Crystal & Symmetry & Case & Method & out-of-plane strain normal to (001) [%] \\
\hline
Ga3NAs2 & I-4m2 & -0.8% biaxial strain in the (001) plane & r²SCAN & 0.781 \\
Zr5TaGe4 & #83 & under biaxial strain of -2% in the (001) plane & r²SCAN & 1.662 \\